## orthorhombic Zn₂NH₂F₃ [Amm2, no. 38]
r2SCAN results
magnetic moment per atom: 0.00 μB per atom

## orthorhombic IrHf [Cmcm, no. 63]
r2SCAN results
magnetic moment per atom: 0.00 μB per atom

## CoAsTe [P213]
r2SCAN+rVV10 results
magnetic moment per atom: 0.00 μB per atom

## Ba16SrV7I48 [P-1]
r2SCAN+U+rVV10 results
remark: the magnetic order is undecided
magnetic moment per atom: 0.29 μB per atom

## TlIn2O4 [Fd-3m]
r2SCAN results
magnetic moment per atom: 0.00 μB per atom

## TlPbY15Ni15O56 [C2/m]
r2SCAN+U results
magnetic moment per atom: 0.00 μB per atom

## orthorhombic Al₂LaAs₃ [Cmc2₁, no. 36]
r2SCAN results
magnetic moment per atom: 0.00 μB per atom

## Sc6Hf15C19 [P-3]
r2SCAN results
remark: the magnetic order is undecided
magnetic moment per atom: 0.05 μB per atom

## rhombohedral ScSiS₃ [R3̄, no. 148]
r2SCAN results
magnetic moment per atom: 0.00 μB per atom

## rhombohedral Ru₃Sr₅H₁₆ [R3m, no. 160]
r2SCAN results
magnetic moment per atom: 0.00 μB per atom

## olivine-type beryllium aluminium oxide
r2SCAN+rVV10 results
magnetic moment per atom: 0.00 μB per atom

## rhombohedral Ga₃Na₃Te₂O₁₂ [R3̄c, no. 167]
r2SCAN results
magnetic moment per atom: 0.00 μB per atom

## Na4P2Se6 [P1]
r2SCAN+rVV10 results
magnetic moment per atom: 0.00 μB per atom

## rhombohedral Ta₂Sr₂Cs₅O₈F₃ [R3̄m, no. 166]
PBE0 results
magnetic moment per atom: 0.00 μB per atom

## orthorhombic Fe₃Lu₂O₇ [Pnnm, no. 58]
r2SCAN results
magnetic moment per atom: 0.00 μB per atom

## orthorhombic Au₃CuPa₂ [Pmm2, no. 25]
r2SCAN results
remark: the magnetic order is undecided
magnetic moment per atom: 0.42 μB per atom

## hexagonal Sc₄CsO₂N₃ [P6₃/mmc, no. 194]
r2SCAN+rVV10 results
magnetic moment per atom: 0.00 μB per atom

## hexagonal V₆Ca₁₀O₂₅ [P6̄, no. 174]
r2SCAN+U results
magnetic moment per atom: 0.00 μB per atom

## LiMgZnAlS4 [I-4]
r2SCAN results
magnetic moment per atom: 0.00 μB per atom

## cubic Na₂Cs [Fd3̄m, no. 227]
r2SCAN results
magnetic moment per atom: 0.00 μB per atom

## cubic CdO2 [Pa-3]
r2SCANh results
magnetic moment per atom: 0.00 μB per atom

## monoclinic zirconium pyroarsenate [P2₁, no. 4]
r2SCAN results
magnetic moment per atom: 0.00 μB per atom

## tetragonal CuAcSb₂ [P4/nmm, no. 129]
r2SCAN+rVV10 results
magnetic moment per atom: 0.00 μB per atom

## monoclinic CdPd₅ [C2/m, no. 12]
r2SCAN results
remark: the magnetic order is undecided
magnetic moment per atom: 0.09 μB per atom

## Ba2P2S6 [P21/c]
r2SCAN+rVV10 results
magnetic moment per atom: 0.00 μB per atom

## cubic TlLa₃ [Pm3̄m, no. 221]
r2SCAN results
remark: the magnetic order is undecided
magnetic moment per atom: 0.27 μB per atom

## triclinic Ca₂LiICl₄ [P1̄, no. 2]
r2SCAN+rVV10 results
magnetic moment per atom: 0.00 μB per atom

## orthorhombic InNa₃Rb₂O₄ [Pnnm, no. 58]
r2SCAN+rVV10 results
magnetic moment per atom: 0.00 μB per atom

## cubic PaGe [Fm3̄m, no. 225]
r2SCAN results
magnetic moment per atom: 0.00 μB per atom

## bct triiron boride
r2SCAN results
magnetic moment per atom: 1.82 μB per atom

## monoclinic PaCu₂CsS₄ [C2/m, no. 12]
HSE06 results
magnetic moment per atom: 0.00 μB per atom

## tetragonal Sc₄AsSe₃ [I4/mmm, no. 139]
r2SCAN results
magnetic moment per atom: 0.00 μB per atom